Task: estimate the hybrid DFT (HSE06) result for Zn3SeTeS (space group Cc) (remark: doubtful: it includes the strain energy of another functional's geometry).
Answer: energy relative to the composition-weighted average of Zn3SeTe2 and Zn3SeS2 in their Cc forms 21.05 meV atom⁻¹